Relaxed structures from a DFT study of the reaction Si-H* + AlCl3 → Si-AlCl2* + HCl (ligand exchange on a hydrogen-ended surface) on Si0.5Ge0.5(100)-(2×1), with one H on each dimer atom

They can include metastable forms and reference structures, such as a clean host or a free molecule. Learned potentials proposed many of the starting structures, and made any amorphous part.

A slab (AlCl3Ge28H24Si28), relaxed in r2SCAN+rVV10 with the first 32 atoms held:
84
Lattice="11.0667 0 0 0 11.0667 0 0 0 25" pbc="T T F"
H 3.598 0.842 6.015
H 9.121 0.841 6.005
H 4.704 1.916 6.021
H 10.257 1.954 6.036
H 0.807 3.582 6.037
H 6.372 3.599 6.016
H 1.93 4.685 6.029
H 7.483 4.721 6.046
H 9.133 6.326 6.044
H 3.584 6.371 6
H 4.724 7.489 6.036
H 10.237 7.505 6.044
H 0.831 9.102 6.049
H 6.342 9.119 6.042
H 1.928 10.234 6.016
H 7.467 10.225 6.018
Ge 2.767 0 6.959
Ge 8.3 0 6.959
Si 0 2.767 6.959
Ge 5.533 2.767 6.959
Ge 2.767 5.533 6.959
Si 8.3 5.533 6.959
Si 0 8.3 6.959
Si 5.533 8.3 6.959
Si 1.383 1.383 8.343
Ge 6.917 1.383 8.343
Si 4.15 4.15 8.343
Ge 9.683 4.15 8.343
Si 1.383 6.917 8.343
Si 6.917 6.917 8.343
Ge 4.15 9.683 8.343
Ge 9.683 9.683 8.343
Si 2.722 2.806 9.674
Si 0.049 5.513 9.702
Ge 5.536 5.531 9.72
Ge 2.753 8.278 9.743
Si 8.259 8.305 9.687
Si 5.549 11.048 9.713
Ge 11.064 0.046 9.761
Ge 8.334 2.739 9.788
Ge 4.12 1.387 10.982
Ge 9.661 6.898 10.984
Si 1.359 4.122 11.132
Si 6.935 4.162 11.061
Si 1.395 9.704 11.058
Si 9.717 1.397 11.235
Ge 4.164 6.918 11.219
Ge 6.912 9.675 11.166
Ge 5.541 2.769 12.364
Si 8.284 5.539 12.359
Ge 11.049 8.324 12.362
Si 2.772 11.059 12.357
Ge 8.335 0.005 12.647
Si 0.025 2.769 12.592
Ge 2.727 5.48 12.6
Si 5.549 8.308 12.627
Si 1.479 1.316 13.831
Si 6.991 6.843 13.832
Si 4.105 9.779 13.823
Ge 4.22 4.072 13.932
Ge 9.62 4.234 13.872
Ge 1.278 6.961 13.908
Si 9.748 9.588 13.92
Ge 6.831 1.45 13.952
Si 0.568 10.525 14.946
Si 5.006 0.45 15.119
Si 6.04 5.098 15.093
Si 10.527 6.042 15.142
Ge 8.794 7.758 15.139
Ge 2.314 8.822 15.091
Ge 3.285 2.177 15.163
Ge 7.743 3.355 15.173
H 0.352 10.833 16.446
H 5.338 0.023 16.507
H 5.687 5.517 16.481
H 10.884 5.666 16.537
H 2.878 2.523 16.597
H 8.096 3.062 16.63
H 8.364 8.12 16.563
H 2.65 8.547 16.563
Cl 8.479 0.1 17.125
Cl 10.981 2.652 17.166
Al 10.435 0.679 17.643
Cl 0.231 10.875 19.33

A slab (AlCl3Ge28H24Si28), relaxed in r2SCAN+rVV10 with the first 32 atoms held:
84
Lattice="11.0667 0 0 0 11.0667 0 0 0 25" pbc="T T F"
H 3.598 0.842 6.015
H 9.121 0.841 6.005
H 4.704 1.916 6.021
H 10.257 1.954 6.036
H 0.807 3.582 6.037
H 6.372 3.599 6.016
H 1.93 4.685 6.029
H 7.483 4.721 6.046
H 9.133 6.326 6.044
H 3.584 6.371 6
H 4.724 7.489 6.036
H 10.237 7.505 6.044
H 0.831 9.102 6.049
H 6.342 9.119 6.042
H 1.928 10.234 6.016
H 7.467 10.225 6.018
Ge 2.767 0 6.959
Ge 8.3 0 6.959
Si 0 2.767 6.959
Ge 5.533 2.767 6.959
Ge 2.767 5.533 6.959
Si 8.3 5.533 6.959
Si 0 8.3 6.959
Si 5.533 8.3 6.959
Si 1.383 1.383 8.343
Ge 6.917 1.383 8.343
Si 4.15 4.15 8.343
Ge 9.683 4.15 8.343
Si 1.383 6.917 8.343
Si 6.917 6.917 8.343
Ge 4.15 9.683 8.343
Ge 9.683 9.683 8.343
Si 2.725 2.807 9.674
Si 0.051 5.512 9.701
Ge 5.533 5.533 9.723
Ge 2.754 8.278 9.741
Si 8.257 8.303 9.687
Si 5.55 11.047 9.713
Ge 11.064 0.046 9.762
Ge 8.332 2.741 9.788
Ge 4.115 1.381 10.983
Ge 9.67 6.903 10.981
Si 1.367 4.127 11.134
Si 6.933 4.164 11.063
Si 1.397 9.701 11.055
Si 9.713 1.399 11.232
Ge 4.163 6.92 11.223
Ge 6.906 9.668 11.169
Ge 5.536 2.767 12.365
Si 8.29 5.543 12.353
Ge 11.055 8.324 12.362
Si 2.77 11.053 12.356
Si 0.039 2.764 12.58
Ge 2.72 5.501 12.614
Si 5.531 8.314 12.641
Ge 8.339 11.056 12.638
Si 1.458 1.283 13.817
Si 7.012 6.865 13.831
Si 4.078 9.779 13.848
Ge 6.819 1.426 13.939
Ge 4.191 4.052 13.941
Ge 9.644 4.246 13.853
Ge 1.281 6.99 13.936
Si 9.782 9.605 13.909
Si 6.098 5.034 14.994
Si 4.988 0.454 15.135
Ge 8.808 7.79 15.14
Ge 2.264 8.876 15.135
Si 0.508 10.591 15.072
Ge 3.241 2.163 15.166
Ge 7.812 3.29 15.158
Si 10.527 6.052 15.156
H 5.674 5.574 16.374
H 5.346 0.032 16.518
H 10.879 5.647 16.545
H 8.361 8.189 16.549
H 0.159 11.01 16.46
H 2.779 2.524 16.579
H 8.198 2.98 16.605
H 2.662 8.533 16.576
Al 5.935 5.148 18.123
Cl 5.408 3.114 18.157
Cl 7.967 5.613 18.355
Cl 4.518 6.539 18.778

A slab (AlCl3Ge28H24Si28), relaxed in r2SCAN+rVV10 with the first 32 atoms held:
84
Lattice="11.0667 0 0 0 11.0667 0 0 0 25" pbc="T T F"
H 3.598 0.842 6.015
H 9.121 0.841 6.006
H 4.704 1.916 6.021
H 10.257 1.954 6.036
H 0.807 3.582 6.037
H 6.372 3.599 6.017
H 1.93 4.685 6.029
H 7.483 4.721 6.046
H 9.133 6.326 6.044
H 3.584 6.371 6
H 4.724 7.488 6.036
H 10.237 7.505 6.044
H 0.831 9.102 6.049
H 6.342 9.119 6.042
H 1.928 10.234 6.017
H 7.467 10.225 6.018
Ge 2.767 0 6.959
Ge 8.3 0 6.959
Si 0 2.767 6.959
Ge 5.533 2.767 6.959
Ge 2.767 5.533 6.959
Si 8.3 5.533 6.959
Si 0 8.3 6.959
Si 5.533 8.3 6.959
Si 1.383 1.383 8.343
Ge 6.917 1.383 8.343
Si 4.15 4.15 8.343
Ge 9.683 4.15 8.343
Si 1.383 6.917 8.343
Si 6.917 6.917 8.343
Ge 4.15 9.683 8.343
Ge 9.683 9.683 8.343
Si 2.722 2.806 9.674
Si 0.049 5.513 9.701
Ge 5.536 5.531 9.72
Ge 2.754 8.278 9.743
Si 8.258 8.305 9.687
Si 5.549 11.048 9.713
Ge 11.064 0.046 9.762
Ge 8.334 2.739 9.789
Ge 4.12 1.387 10.982
Ge 9.661 6.897 10.984
Si 1.359 4.122 11.132
Si 6.936 4.161 11.061
Si 1.395 9.704 11.058
Si 9.718 1.397 11.235
Ge 4.165 6.917 11.219
Ge 6.912 9.674 11.166
Ge 5.541 2.769 12.364
Si 8.284 5.539 12.36
Ge 11.049 8.323 12.361
Si 2.772 11.059 12.356
Ge 8.335 0.005 12.646
Si 0.025 2.77 12.593
Ge 2.727 5.48 12.6
Si 5.549 8.308 12.627
Si 1.48 1.317 13.829
Si 6.99 6.842 13.832
Si 4.104 9.779 13.822
Ge 4.22 4.071 13.931
Ge 9.62 4.235 13.875
Ge 1.278 6.962 13.909
Si 9.747 9.588 13.918
Ge 6.831 1.449 13.951
Si 0.568 10.525 14.942
Si 5.006 0.449 15.118
Si 6.04 5.097 15.093
Si 10.527 6.044 15.145
Ge 8.794 7.759 15.138
Ge 2.313 8.823 15.091
Ge 3.286 2.176 15.163
Ge 7.744 3.353 15.174
H 0.343 10.832 16.44
H 5.339 0.022 16.506
H 5.686 5.517 16.48
H 10.884 5.676 16.542
H 2.878 2.523 16.596
H 8.098 3.059 16.63
H 8.364 8.121 16.561
H 2.648 8.548 16.563
Cl 8.477 0.099 17.134
Cl 10.978 2.648 17.176
Al 10.435 0.672 17.646
Cl 0.238 10.852 19.322

A slab (AlCl2Ge28H23Si28), relaxed in r2SCAN+rVV10 with the first 32 atoms held:
82
Lattice="11.0667 0 0 0 11.0667 0 0 0 25" pbc="T T F"
H 3.598 0.842 6.015
H 9.121 0.841 6.005
H 4.704 1.916 6.021
H 10.257 1.954 6.036
H 0.807 3.582 6.037
H 6.372 3.599 6.016
H 1.93 4.685 6.029
H 7.483 4.721 6.046
H 9.133 6.326 6.044
H 3.584 6.371 6
H 4.724 7.489 6.036
H 10.237 7.505 6.044
H 0.831 9.102 6.049
H 6.342 9.119 6.042
H 1.928 10.234 6.016
H 7.467 10.225 6.018
Ge 2.767 0 6.959
Ge 8.3 0 6.959
Si 0 2.767 6.959
Ge 5.533 2.767 6.959
Ge 2.767 5.533 6.959
Si 8.3 5.533 6.959
Si 0 8.3 6.959
Si 5.533 8.3 6.959
Si 1.383 1.383 8.343
Ge 6.917 1.383 8.343
Si 4.15 4.15 8.343
Ge 9.683 4.15 8.343
Si 1.383 6.917 8.343
Si 6.917 6.917 8.343
Ge 4.15 9.683 8.343
Ge 9.683 9.683 8.343
Si 2.725 2.809 9.678
Si 0.05 5.511 9.701
Ge 5.533 5.533 9.722
Ge 2.753 8.278 9.74
Si 8.258 8.302 9.69
Si 5.549 11.047 9.713
Ge 11.064 0.045 9.76
Ge 8.333 2.739 9.784
Ge 4.123 1.386 10.985
Ge 9.663 6.894 10.983
Si 1.368 4.134 11.138
Si 6.936 4.161 11.057
Si 1.395 9.7 11.054
Si 9.715 1.399 11.228
Ge 4.163 6.924 11.221
Ge 6.9 9.666 11.172
Ge 5.542 2.775 12.364
Si 8.281 5.539 12.355
Ge 11.052 8.319 12.355
Si 2.77 11.058 12.351
Si 0.035 2.768 12.577
Ge 2.733 5.502 12.62
Si 5.529 8.305 12.649
Ge 8.338 11.059 12.633
Si 1.465 1.295 13.809
Si 6.992 6.837 13.842
Si 4.073 9.787 13.849
Ge 6.832 1.436 13.937
Ge 4.232 4.078 13.943
Ge 9.634 4.238 13.854
Ge 1.277 6.996 13.937
Si 9.779 9.6 13.893
Si 4.996 0.464 15.119
Ge 3.263 2.185 15.143
Si 6.068 5.077 15.114
Si 10.518 6.051 15.139
Ge 8.796 7.782 15.119
Ge 2.25 8.893 15.148
Si 0.48 10.621 15.073
Ge 7.78 3.322 15.166
H 5.342 0.05 16.509
H 5.725 5.485 16.508
H 10.858 5.655 16.536
H 8.361 8.138 16.544
H 2.853 2.536 16.576
H 8.191 2.982 16.609
H 2.638 8.562 16.598
Al 10.548 0.551 17.033
Cl 8.705 10.928 17.755
Cl 0.192 2.299 17.941

A slab (AlCl2Ge28H23Si28), relaxed in r2SCAN+rVV10 with the first 32 atoms held:
82
Lattice="11.0667 0 0 0 11.0667 0 0 0 25" pbc="T T F"
H 3.598 0.842 6.015
H 9.121 0.841 6.005
H 4.704 1.916 6.021
H 10.257 1.954 6.036
H 0.807 3.582 6.037
H 6.372 3.599 6.016
H 1.93 4.685 6.029
H 7.483 4.721 6.046
H 9.133 6.326 6.044
H 3.584 6.371 6
H 4.724 7.489 6.036
H 10.237 7.505 6.044
H 0.831 9.102 6.049
H 6.342 9.119 6.042
H 1.928 10.234 6.016
H 7.467 10.225 6.018
Ge 2.767 0 6.959
Ge 8.3 0 6.959
Si 0 2.767 6.959
Ge 5.533 2.767 6.959
Ge 2.767 5.533 6.959
Si 8.3 5.533 6.959
Si 0 8.3 6.959
Si 5.533 8.3 6.959
Si 1.383 1.383 8.343
Ge 6.917 1.383 8.343
Si 4.15 4.15 8.343
Ge 9.683 4.15 8.343
Si 1.383 6.917 8.343
Si 6.917 6.917 8.343
Ge 4.15 9.683 8.343
Ge 9.683 9.683 8.343
Si 2.726 2.806 9.675
Si 0.051 5.512 9.704
Ge 5.531 5.534 9.719
Ge 2.754 8.279 9.742
Si 8.258 8.303 9.687
Si 5.549 11.047 9.716
Ge 11.064 0.047 9.758
Ge 8.333 2.74 9.787
Ge 4.117 1.382 10.988
Ge 9.665 6.9 10.985
Si 1.368 4.125 11.136
Si 6.93 4.163 11.055
Si 1.399 9.708 11.054
Si 9.717 1.398 11.23
Ge 4.162 6.92 11.223
Ge 6.907 9.666 11.17
Ge 5.538 2.773 12.363
Si 8.276 5.543 12.35
Ge 11.05 8.333 12.355
Si 2.767 11.058 12.362
Si 0.042 2.759 12.583
Ge 2.731 5.487 12.616
Si 5.538 8.305 12.642
Ge 8.343 11.058 12.636
Si 1.462 1.287 13.837
Ge 9.625 4.231 13.836
Si 6.99 6.834 13.842
Si 4.08 9.772 13.839
Ge 6.829 1.435 13.931
Ge 4.229 4.071 13.947
Ge 1.286 6.995 13.913
Si 9.79 9.614 13.913
Si 4.999 0.451 15.11
Si 6.068 5.074 15.112
Si 10.52 6.04 15.126
Ge 8.8 7.788 15.114
Ge 2.266 8.873 15.131
Si 0.513 10.592 15.087
Ge 3.269 2.174 15.153
Ge 7.779 3.32 15.157
H 5.354 0.037 16.499
H 5.727 5.487 16.505
H 8.38 8.148 16.548
H 0.163 10.997 16.479
H 2.864 2.516 16.592
H 8.192 2.987 16.599
H 2.669 8.518 16.57
Al 0.053 5.381 17.356
Cl 0.191 3.357 17.878
Cl 0.488 6.802 18.828

A slab (AlCl2Ge28H23Si28), relaxed in r2SCAN+rVV10 with the first 32 atoms held:
82
Lattice="11.0667 0 0 0 11.0667 0 0 0 25" pbc="T T F"
H 3.598 0.842 6.015
H 9.121 0.841 6.006
H 4.704 1.916 6.021
H 10.257 1.954 6.036
H 0.807 3.582 6.037
H 6.372 3.599 6.017
H 1.93 4.685 6.029
H 7.483 4.721 6.046
H 9.133 6.326 6.044
H 3.584 6.371 6
H 4.724 7.488 6.036
H 10.237 7.505 6.044
H 0.831 9.102 6.049
H 6.342 9.119 6.042
H 1.928 10.234 6.017
H 7.467 10.225 6.018
Ge 2.767 0 6.959
Ge 8.3 0 6.959
Si 0 2.767 6.959
Ge 5.533 2.767 6.959
Ge 2.767 5.533 6.959
Si 8.3 5.533 6.959
Si 0 8.3 6.959
Si 5.533 8.3 6.959
Si 1.383 1.383 8.343
Ge 6.917 1.383 8.343
Si 4.15 4.15 8.343
Ge 9.683 4.15 8.343
Si 1.383 6.917 8.343
Si 6.917 6.917 8.343
Ge 4.15 9.683 8.343
Ge 9.683 9.683 8.343
Si 2.724 2.806 9.676
Si 0.052 5.512 9.701
Ge 5.533 5.534 9.721
Ge 2.753 8.279 9.742
Si 8.258 8.303 9.689
Si 5.55 11.045 9.713
Ge 11.064 0.046 9.762
Ge 8.332 2.741 9.786
Ge 4.114 1.377 10.983
Ge 9.668 6.9 10.982
Si 1.366 4.128 11.136
Si 6.933 4.163 11.059
Si 1.397 9.702 11.057
Si 9.714 1.399 11.23
Ge 4.163 6.923 11.222
Ge 6.904 9.667 11.171
Ge 5.538 2.765 12.357
Si 8.282 5.546 12.351
Ge 11.051 8.326 12.359
Si 2.77 11.053 12.362
Si 0.035 2.764 12.582
Ge 2.727 5.497 12.613
Si 5.533 8.31 12.646
Ge 8.339 11.06 12.636
Si 1.459 1.289 13.822
Si 6.995 6.844 13.832
Ge 6.817 1.432 13.936
Ge 4.223 4.066 13.931
Ge 9.63 4.243 13.851
Ge 1.283 6.99 13.926
Si 9.78 9.609 13.91
Si 4.078 9.775 13.854
Si 4.988 0.458 15.127
Si 6.066 5.087 15.101
Si 10.522 6.054 15.133
Ge 8.798 7.786 15.119
Ge 2.254 8.879 15.13
Si 0.504 10.596 15.07
Ge 3.254 2.181 15.152
Ge 7.774 3.319 15.157
H 5.347 0.053 16.517
H 10.863 5.655 16.53
H 8.375 8.151 16.548
H 0.156 11.008 16.462
H 2.82 2.536 16.581
H 8.175 2.989 16.605
H 2.63 8.536 16.578
Al 5.389 5.801 17.293
Cl 5.407 7.83 17.816
Cl 4.673 4.443 18.711

A slab (AlCl2Ge28H23Si28), relaxed in r2SCAN+rVV10 with the first 32 atoms held:
82
Lattice="11.0667 0 0 0 11.0667 0 0 0 25" pbc="T T F"
H 3.598 0.842 6.015
H 9.121 0.841 6.005
H 4.704 1.916 6.021
H 10.257 1.954 6.036
H 0.807 3.582 6.037
H 6.372 3.599 6.016
H 1.93 4.685 6.029
H 7.483 4.721 6.046
H 9.133 6.326 6.044
H 3.584 6.371 6
H 4.724 7.489 6.036
H 10.237 7.505 6.044
H 0.831 9.102 6.049
H 6.342 9.119 6.042
H 1.928 10.234 6.016
H 7.467 10.225 6.018
Ge 2.767 0 6.959
Ge 8.3 0 6.959
Si 0 2.767 6.959
Ge 5.533 2.767 6.959
Ge 2.767 5.533 6.959
Si 8.3 5.533 6.959
Si 0 8.3 6.959
Si 5.533 8.3 6.959
Si 1.383 1.383 8.343
Ge 6.917 1.383 8.343
Si 4.15 4.15 8.343
Ge 9.683 4.15 8.343
Si 1.383 6.917 8.343
Si 6.917 6.917 8.343
Ge 4.15 9.683 8.343
Ge 9.683 9.683 8.343
Si 2.724 2.807 9.675
Si 0.05 5.511 9.701
Ge 5.533 5.534 9.722
Ge 2.753 8.279 9.741
Si 8.258 8.302 9.689
Si 5.552 11.046 9.713
Ge 11.064 0.047 9.761
Ge 8.332 2.741 9.786
Ge 4.122 1.384 10.98
Ge 9.662 6.893 10.985
Si 1.365 4.128 11.136
Si 6.936 4.165 11.06
Si 1.394 9.702 11.056
Si 9.716 1.401 11.23
Ge 4.161 6.921 11.221
Ge 6.906 9.667 11.171
Si 2.771 11.06 12.35
Ge 5.535 2.776 12.36
Si 8.281 5.54 12.364
Ge 11.051 8.318 12.357
Si 0.032 2.77 12.585
Ge 2.727 5.494 12.614
Si 5.536 8.306 12.642
Ge 8.341 11.063 12.637
Si 1.465 1.295 13.809
Si 6.991 6.842 13.844
Si 4.08 9.781 13.837
Ge 6.827 1.442 13.931
Ge 4.226 4.079 13.941
Ge 9.628 4.238 13.869
Ge 1.274 6.982 13.928
Si 9.781 9.602 13.902
Si 4.994 0.461 15.109
Ge 3.26 2.183 15.142
Si 6.058 5.083 15.11
Ge 8.796 7.788 15.128
Ge 2.264 8.87 15.122
Si 0.513 10.602 15.059
Ge 7.763 3.329 15.166
Si 10.518 6.052 15.151
H 5.349 0.046 16.499
H 5.71 5.493 16.502
H 10.866 5.662 16.547
H 8.361 8.168 16.55
H 2.837 2.52 16.579
H 8.146 2.986 16.613
H 2.654 8.543 16.573
Al 10.916 0.266 17.251
Cl 10.937 2.299 17.758
Cl 10.212 9.992 18.691
